DFT results

MoSeTe in P21/m, two-dimensional crystal, 2 ML; PBE+D3(BJ); electronic density of states near the Fermi level (within about 0.2 eV) 0.341 states/eV per atom
hP12-WB2, substitutional C impurity at the B site (CB) (site 2 of 3), substitution level 1/32; r²SCAN (remark: doubtful: it includes the strain energy of another functional's geometry); substitutional energy 3.11 eV
ordered W0.75Mo0.25O3 in P4; GGA-PBEsol; a-axis length 5.223 Å; unit-cell edge length c 7.901 Å
Cu2NiSn in P21/m; AM05; electronic density of states near the Fermi level (within about 0.2 eV) 0.436 states/eV per atom
wurtzite AlN, (11-20) face, 6.3-Å-thick slab; vdW-DF-cx; calculated minimum direct band gap 2.806 eV; vs measured: bulk AlN (hexagonal, P63mc): band gap 5.9 eV (293 K)
LiYCu4 in F-43m; GGA-PBEsol; a-axis length 7.047 Å
NbYBa2O6, film with its surfaces parallel to the (110) planes, roughly 9 angstroms thick; HSE; calculated energy band gap 3.55 eV
Sn5Mn6MgGe in P6mm; r²SCAN; E_f -0.04 eV atom⁻¹
Ti3TaSi3Ge in Pmm2, neutral antisite Si on the Ti sublattice (SiTi) (site 3 of 3), simulation box of 32 atoms; r²SCAN; electronic density of states near the Fermi level (within about 0.4 eV) 0.495 states/eV per atom
α-quartz GeO2 in P3221, (0001) surface, 7.6 Å film; HSE06@PBE; valence band maximum below the vacuum level 9.62 eV
baddeleyite-type HfO2, neutral interstitial Li (Li_i), 24-atom supercell, referenced to the pure elements; r²SCAN; ΔE_f 1.55 eV
PtCs2C2 in P-3m1, (11-20) face, 8.4-Å-thick slab; GGA-PBEsol; surface formation energy 0.32 J m⁻²
ordered Sr0.5Ca0.5F2 in R-3m; GGA-PBEsol; cell volume per atom 14.6 Å^3/atom
SnZrS4 in P2/m, two-dimensional crystal, 3 ML; MACE-MPA-0+D3(BJ) (machine-learned potential); cleavage energy 0.45 J m⁻²
CuAu-ordered InAlAs2 in P-4m2, Sn substituting for In, 12.5% Sn; GGA-PBEsol; calculated widest band gap in the vicinity of the Fermi level 0.470 eV; calculated ε(lowest unoccupied) − ε(highest occupied) 0.000 eV
Pt3TeSSe4, sheet; GGA-PBEsol (remark: doubtful); valence band maximum below the vacuum level 5.67 eV